DFT results

r2SCAN+rVV10 gives CrTaF7 in Imma, #74 an E_f of -3.2 eV/atom.